Formula	Symmetry	System	Method	Remark	γ<sub>surf</sub> [J/m^2]
Ag2Cu3F8	C2/m	(110) surface, 5.1 Å film	PBEsol+U	doubtful: it includes the strain energy of another functional's geometry	0.58
Cs<sub>4</sub>RuO<sub>4</sub>(100) surface	No. 87	8.5 Å thick film	PBEsol	not the ground state	0.34
CoPS (cobalt phosphosulfide)	No. 29	(100)-oriented surface, 5.3 Å thick film	HSE12s	doubtful: it includes the strain energy of another functional's geometry	1.66
SrCoSeO6	P312	(11-20) surface, 9.7 Å film	MACE-MPA-0 (machine-learned potential)	-	0.70
Ti<sub>4</sub>NiZn(110) surface	No. 123	8.4 Å thick film	PBEsol	-	2.12
LaIrZn(11-20) surface	No. 187	6.5 Å thick film	r²SCAN+D3(BJ)-ATM+SOC	-	1.42
Cs2PdI2Cl4	I4/mmm	(100) surface, 4.0 Å film	PBEsol	-	0.15
InAl<sub>2</sub>Sb<sub>3</sub>(010) surface	No. 44	13.3 Å thick film	TPSS	doubtful: it includes the strain energy of another functional's geometry	0.54
Sr4Sn2Bi5	P2/m	(100) surface, 16.0 Å film	LDA	doubtful: it includes the strain energy of another functional's geometry	0.66
CsReF<sub>6</sub>(11-20) surface	No. 148	12.1 Å thick film	PBEsol	-	0.07
MgPt<sub>2</sub>Ga(10-10) surface	No. 194	11.0 Å thick film	r²SCAN	-	1.66
V2Ru3Ge2	R3m	(11-20) surface, 10.4 Å film	r²SCAN+SOC	doubtful: it includes the strain energy of another functional's geometry	2.26
Ni<sub>3</sub>P (trinickel phosphide)	No. 63	(001)-oriented surface, 6.6 Å thick film	r²SCAN+rVV10	-	2.42
Y<sub>4</sub>ScAu<sub>5</sub>(110) surface	No. 123	4.9 Å thick film	HISS	doubtful: it includes the strain energy of another functional's geometry	1.10
RhTeS<sub>2</sub>(11-20) surface	No. 166	7.1 Å thick film	r²SCAN+D3(BJ)-ATM+SOC	doubtful: it includes the strain energy of another functional's geometry	0.83
ZrAuIn(11-20) surface	No. 194	7.2 Å thick film	r²SCAN+SOC	doubtful: it includes the strain energy of another functional's geometry	1.37